First-principles data

K1 La1 O6 Sn2 (#12) | DFT-PBEsol (remark: without LO-TO splitting) | maximum zone-center phonon frequency (no LO-TO splitting): 725 cm-1
chalcopyrite AgGaS2 (#122) | DFT (LDA) | calculated VBM–CBM gap: 0.81 eV; vs lab value: band gap 2.56 eV
Mg2PtAg (P4/mmm) | SevenNet-l3i5 (machine-learned potential) | Hill shear modulus: 17.79 GPa | VRH Young's modulus: 50.26 GPa | single-crystal elastic constant C11: 136.7 GPa | single-crystal elastic constant C12: 70.36 GPa | single-crystal elastic constant C13: 86.36 GPa | single-crystal elastic constant C33: 107.7 GPa
Fe2CoNiPd4P4 (I-42m), +4.5% shear strain between [100] and [001] | hybrid DFT (HSE06) | calculated VBM–CBM gap: 0.00 eV
Nb2Pt (I4/mcm), +1.6% biaxial strain in the (001) plane, other dimensions held | HISS+SOC | calculated VBM–CBM gap: 0.00 eV; vs lab value: unstrained Nb2Pt (P42/mnm): band gap 0 eV (a metal, no gap)
Cd1 Cu2 Pb1 S4 (#121) | PET-MAD-S 1.6 (machine-learned potential) | incompressibility: 67 GPa
Ca1 Pt1 Ru1 Si2 (#119) | DFT (r2SCAN) | volume: 16.9 Å3/atom
Ag1 Co1 In1 Pd1 (#47) | DFT-PBEsol (remark: doubtful: it relaxed to a cell whose proportions differ from the given one's by over 8%) | frequency of the lowest Γ-point optical mode (negative values denote imaginary frequencies): 81.55 cm-1